{"compound": "2H-MoS2 (P63/mmc) substitutionally doped with vanadium to 5.8×10²⁰ cm⁻³ (3.12% of the molybdenum sites)", "system": "bulk layered material, ordered neutral dopants, lattice constants fixed at pristine r2SCAN+rVV10 values, SOC neglected", "method": "TASK on r2SCAN+rVV10 geometries", "remark": "not checked against measurements", "valence band maximum minus Fermi energy for the pristine crystal with an equal number of holes in the rigid-band picture [eV]": 0.335, "N(E_F) of the undoped host with rigid bands at the same hole concentration [per eV per cm³]": 2.8e+21}
{"compound": "BP (F-43m) with Si replacing 1.56% of the P atoms (6.7×10²⁰ cm⁻³)", "system": "regularly spaced neutral dopants, constrained to the pristine r2SCAN cell, no SO coupling", "method": "r2SCAN", "remark": "not checked against measurements", "Fermi energy below the valence band edge for jellium doping of the pure host to the same hole density [eV]": 0.229}